Simulation summary

| crystal | symmetry | case | method | remark | result |
|---|---|---|---|---|---|
| an isolated pair of neutral Cd and Hf atoms | - | lowest electronic state found, head-on collision, by centre-of-mass energy | scalar-relativistic ωB97M-V | not checked against measurements | r_min(E = 300 eV) 0.963 Å; r_min(E = 1000 eV) 0.727 Å; r_min(E = 3000 eV) 0.535 Å |
| Cs atom dissolved interstitially in amorphous InGaZnO4 | - | charge +1, mean over cells | DFT-r2SCAN | a learned potential made the glass | Bader charge of Cs in the initial-state minimum before the hop 0.82 e; total magnetic moment in the initial state of migration 0 Bohr magnetons; shortest interatomic distance to Cs in the initial state of migration 2.74 Å; lattice strain energy of the amorphous network before the migration jump 1.76 eV |
| Hf0.5Zr0.5O2:Ce (Pca2₁, Ce on 6.25% of cation sites) | - | clamped to the polar phase's (001) plane at +2% biaxial strain, in its own lowest orientation, one quasi-random Hf15Zr15Ce2O64 cell | DFT (LDA) | not checked against measurements | theoretical bandgap energy (counting any defect levels) 2.08 eV |
| Ta(N(CH3)2)3(NH2) adsorbed on N-terminated ε-TaN(10-11) | - | - | rev-vdW-DF2 | - | shortest Ta–N bond length between adsorbate and surface 2.27 Å; minimum Ta-Ta bond length between adsorbate and surface 2.87 Å; shortest N–Ta bond length between adsorbate and surface 2.19 Å; max. Ta-N bond length (adsorbate) 2.37 Å; max. C-N bond length (adsorbate) 1.49 Å |
| gas-phase reaction InBr2 → InBr + Br | - | - | a collision-limit estimate on CCSD(T)//PBE0-D3(BJ) | not checked against measurements | log10(k∞,max/s⁻¹) at 200 °C 1.0; log10(k∞,max/s⁻¹) at 300 °C 3.4; log10(k∞,max/s⁻¹) at 400 °C 5.2 |
| aqueous conversion of [MoO3(C2H3O2)(C2H4O2)]⁻ (distorted octahedral, singlet, ligand bound by 3 carboxyl O, protonated at carboxyl O) to [MoO2(C2H3O2)2(OH)]⁻ (octahedral, singlet, ligand bound by 3 carboxyl O) | - | balanced by liquid water; ligand, in any protonation state: acetate | PBE0-D3(BJ)/SMD//B3LYP-D4 with no outer waters | not checked against measurements | ΔG°(25 °C) -0.5 kJ mol⁻¹ |
| CO/CoSi2(111) adsorption system, bare substrate with Si-Co-Si trilayer termination | - | coverage 0.91 per nm², intact | r2SCAN+rVV10 | - | Bader charge on the adsorbate (net, positive for electron loss) -0.29 e; change in surface work function due to the adsorbate 0.09 eV |
| reaction IrH2Cl2(g) + e⁻ → IrH2Cl⁺(g) + Cl⁻(g) + e⁻ | - | - | PBE0-D3(BJ)//ωB97X-D3(BJ) | not checked against measurements | thermochemical threshold Eth(0 K) 9.02 eV |
| gas-phase reaction Ti(NiPr2)4 → TiH(NiPr2)3 + iPrN=CMe2 | - | - | ωB97M(2)//PBE0-D3(BJ) | not checked against measurements | enthalpy change of the reaction at 298 K 118.6 kJ mol⁻¹ |
| one Ru atom on free-standing monolayer 1H-TaS2 with O in place of one S of the upper face | - | where it lands from below | rev-vdW-DF2 | the same calculation in r2SCAN+rVV10 missed its lab check | atom height above the monolayer mid-plane -1.75 Å |
| N dangling bond (backed by two Si) with added H near the interface of nitrided SiO2 on Si(110) | - | 0.2 Å into the Si from interface 2 | DFT-HSE06 | one site in one model; the defect moves or rebonds away from this site; a lower structure may be missing; this method missed its lab check | energy required to remove the H atom to a free neutral atom at fixed defect charge 0 3.41 eV; Eb vs. free H atom (EF = EV of Si, positive if bound) 2.82 eV; hydrogen binding energy referenced to the free atom for a Fermi level in the middle of the silicon band gap (positive when bound) 3.39 eV; energy required to remove H as a free atom with EF at the bottom of the Si conduction band 3.41 eV |
| (La, Al) co-substituted perovskite SrTiO3 (1 La on Sr sites and 1 Al on Ti sites per 4 formula units) | - | lowest arrangement found, stress-free, space group P1, pseudocubic axes a ≤ b ≤ c | DFT-PBEsol | not checked against measurements; functionals disagree on whether it's polar; omits the quantum motion that keeps real SrTiO3 non-polar; includes local shifts around the defects | site-averaged Ti polar displacement δa 0.002 Å; mean polar off-centring of titanium along the b axis 0.021 Å; mean Ti polar displacement along the c axis 0.004 Å |
| Au | No. 225 | isolated 0.48 nm thick (111) slab, 2 atomic layers | PBEsol + non-self-consistent spin-orbit coupling on rescaled r2SCAN geometries | - | N(EF) 0.345 states/(eV atom) |
| hexagonal NbB2 | - | r2SCAN structure | DFT-PBEsol | - | product of bulk resistivity and electron mean free path for current along a, with constant mean free path 6.08 ×10⁻¹⁶ Ω m²; ρ₀λ product along c (constant mean free path approximation) 5.93 ×10⁻¹⁶ Ω m²; ρλ product (constant mean free path, from the direction-averaged conductivity) 6.03 ×10⁻¹⁶ Ω m² |
| SiH2Cl2(ads) → SiH2Cl(ads) + Cl(ads) on Si-terminated Mo3Si(110) | - | - | harmonic transition-state theory on RPBE//rev-vdW-DF2 | - | decadic logarithm of the forward rate coefficient in s⁻¹ at 200 °C 9.0; decadic logarithm of the forward rate coefficient in s⁻¹ at 300 °C 9.6; decadic logarithm of the forward rate coefficient in s⁻¹ at 400 °C 10.0; log10 of the reverse reaction rate per site in s⁻¹ at unit coverages and 300 °C 10.7; log10 of the reactive sticking coefficient at 300 °C -1.1 |
| substrate-free Hf0.5Zr0.5O2 film with a thickness of 6 cation layers, cut parallel to the (001) plane of the polar Pca21 crystal | - | polar axis c, Hf and Zr in alternate planes, with 3 H2O taken up on each face and 1 × (H⁺ taken off on the positive face and H⁺ added on the negative face) per 26 Å² cell | r2SCAN+rVV10 | not checked against measurements | effective coordination number (ECoN) of cation layer 1 from the positive polar face 6.7; effective coordination number (ECoN) of cation layer 2 from the positive polar face 6.8; effective coordination number (ECoN) of cation layer 3 from the positive polar face 6.8; effective coordination number (ECoN) of cation layer 4 from the positive polar face 6.8; effective coordination number (ECoN) of cation layer 5 from the positive polar face 6.8; effective coordination number (ECoN) of cation layer 6 from the positive polar face 6.9 |
| SiH3* dissociation into SiH2* and H* on the Si-terminated C49-TiSi2(021) surface (a < c < b) | - | - | harmonic transition-state theory on rev-vdW-DF2 | this method missed its lab check on barriers | decadic logarithm of the forward rate coefficient in s⁻¹ at 200 °C 7.9; decadic logarithm of the forward rate coefficient in s⁻¹ at 300 °C 8.8; decadic logarithm of the forward rate coefficient in s⁻¹ at 400 °C 9.4; log10 of the reverse reaction rate per site in s⁻¹ at unit coverages and 300 °C 8.4 |
| Si3N4 on the polar faces of GaN | - | N atom (bonded to 2 Si at 1.77 to 1.80 Å and 1 Ga at 1.99 Å; 2.7 Å from the defect's centre; 1.3 Å into the amorphous Si3N4 from the interface at the Ga face (0001) of GaN) at an N vacancy (charge +1; 1.5 Å into the amorphous Si3N4 from the interface at the Ga face (0001) of GaN) in a stack | r2SCAN ΔSCF on HSE06 geometries | atoms' shifts narrowly missed their lab check; one small model of the interface; a bond of the stack has broken | change in the same atom's N 1s binding energy on introducing the defect -1.37 eV |
| amorphous In-Ga-Zn oxide (In:Ga:Zn = 3:1:2) | - | In atom (bonded to 6 O; 3.69 Å from the defect) at an O vacancy holding one H (charge +1; as H on metal; the missing O was bonded to 3 In and 1 Zn; nearest metals Zn at 2.0 Å, In at 2.2 Å, In at 2.5 Å, In at 2.5 Å and In at 3.6 Å) | HSE06 on r2SCAN geometries | such values missed their lab check, which had only other elements; a learned potential made the glass | ¹¹⁵In C_Q 120 MHz |
| clean (0001) face of Al2O3 in the alpha phase | - | C atom (in C4H12NSi; bonded to 3 H and Si; one of 2 alike) of reacted SiMe2(NMe2)2 (split into C4H12NSi (on Al and O) and C2H6N (on Al)), coverage 0.73 per nm² | PBEsol ΔSCF on r2SCAN+rVV10 geometries | not checked against measurements; other products may be lower | C 1s XPS chemical shift vs. C bonded to 3 H and one Si in gas-phase BDMADMS -0.55 eV |
| N on O's site in amorphous In-Ga-Zn oxide (In:Ga:Zn = 4:2:3) | - | at an O site originally bonded to Ga at 1.89 Å, Ga at 1.92 Å, In at 2.29 Å, In at 2.30 Å | DFT-r2SCAN | a learned potential made the glass; not checked against measurements, and a related check on crystals missed; a single hole may be bound too weakly; one site in one model | effective Hubbard correlation energy U of the defect -0.12 eV |
| Ru2Si | Pnma | free-standing 0.4 nm thick (010) film, 2 atomic layers, 300 K, current along [100] | DFT-r2SCAN | not checked against measurements; very sensitive to the Fermi level | width-normalized ballistic conductance 1.79 G₀/nm; G_ballistic/A 0.347 ×10¹⁵ S/m²; ballistic conductance per unit area normalised by its bulk value 0.692; conductivity ratio σ/σ_bulk assuming equal, constant relaxation times 0.836 |
| reaction Rh(Cp)* + H* → Rh* + CpH* on Rh(211) | - | - | rev-vdW-DF2 | this method puts whole depositions too far uphill | ΔE of reaction with adsorbates at infinite separation 0.42 eV |
| the aqueous cleavage of the Si-Cl bond of Si(SiH3)3-Cl (a cluster model of silicon after a halogen's etch) by water | - | 3 further explicit waters, in pure water, associative path | LC-ωPBE-D3(BJ)/SMD//B3LYP-D4 | this method missed its lab check | Gibbs energy of activation at 25 °C taken as the largest increase from the reactants or any preceding minimum 26.0 kJ mol⁻¹; log₁₀(k_TST/s⁻¹) per bond (pure H₂O, 25 °C) 8.2 |